First-principles data

At the r2SCAN+rVV10 on rescaled PBEsol geometries level, the non-close-packed step running along [11-2] on the (111) surface of cobalt disilicide (CoSi2) (CaF2 structure, single-trilayer step on unreconstructed (597) vicinal, complete Si/Co/Si terraces of width 13.2 Å, next-to-lowest-energy PBEsol edge termination at the center of the chemical potential window, 5-coordinate Si as its least coordinated site, stoichiometry preserved) (remark: such dipoles came out smaller than the few measured ones) shows a step-induced dipole moment μ per edge repeat (μ > 0 lowers the work function) of 0.536 D. According to LDA on rescaled PBEsol geometries, the [001]-oriented step edge on the (110) face of iridium (Ir) [Fm-3m] (obtained from the unreconstructed stepped (320) surface with single-layer steps and 6.8 Å terraces) (remark: rough, as it depends on the slab's thickness; such dipoles came out smaller than the few measured ones) has a step-induced dipole moment μ per edge repeat (μ > 0 lowers the work function) of 0.021 D. At the r2SCAN+rVV10 on rescaled PBEsol geometries level, the open ledge along [11-2] on the (111) surface terminated by the Ti layer of titanium(III) nitride (TiN) [Fm-3m] (unreconstructed single-layer step, (243) vicinal, 8.9 Å terraces, lowest-energy PBEsol edge termination at midway chemical potentials, least-coordinated atom Ti with 3 neighbours, 1 excess N per period relative to bulk and terraces) (remark: run without spin, though a magnetic state lies lower; such dipoles came out smaller than the few measured ones) shows a step-induced dipole moment μ per edge repeat (μ > 0 lowers the work function) of 0.962 D. At the r2SCAN+rVV10 on rescaled PBEsol geometries level, the step along [011] on the (100) surface of Ni [Fm-3m] (unreconstructed, one layer high, from the vicinal (5 -1 1) surface with terraces 6.1 Å wide) (remark: such dipoles came out smaller than the few measured ones) shows a step-induced dipole moment μ per edge repeat (μ > 0 lowers the work function) of 0.116 D.